Mn substituted at Sc sites of the Al$_3$Sc(111)/graphene bilayer coincidence interface, 1 solute per 0.87 nm², 3:16 surface-cell coincidence, twist 30°, graphene strain 1.8% and 1.8% by r2SCAN+rVV10 (remark: not checked against measurements; an idealized interface, with no sites tried inside the graphene) => substitutional-solute segregation energy to the Al$_3$Sc fracture surface from bulk Al$_3$Sc (negative for favorable segregation) -0.56 eV
nickel substituted for scandium at the coincidence interface of Al$_3$Sc(111) and oxygen-terminated alpha-quartz SiO$_2$(0001), one solute per 0.87 nm² of interface, lattice-matched at 3:4 surface cells with a 30° twist, mismatch strain of 1.7% and 1.7% taken up by SiO$_2$ by r2SCAN (remark: not checked against measurements; an idealized interface, with no sites tried inside the SiO2; the partner has distorted; a lower structure may exist; the conductor would break within itself first; the fracture surfaces are metastable; the bare oxygen-rich face may have a lower form) => substitutional-solute segregation energy to the Al$_3$Sc fracture surface from bulk Al$_3$Sc (negative for favorable segregation) -1.68 eV
Ru substituting for Sc at the coincidence interface of Al$_3$Sc(111) with N-terminated wurtzite AlN(000$\bar{1}$), one solute per 1.16 nm² of interface, lattice-matched at 4:13 surface cells with a 13.9° twist, mismatch strain of 3.2% and 3.2% taken up by AlN by r2SCAN (remark: not checked against measurements; an idealized interface, with no sites tried inside the AlN; the fracture surfaces are metastable; the conductor would break within itself first; includes a transfer of charge that parted faces wouldn't have) => bulk-to-surface segregation energy (substitutional in Al$_3$Sc to the AlN fracture face, negative when the surface is preferred) 0.76 eV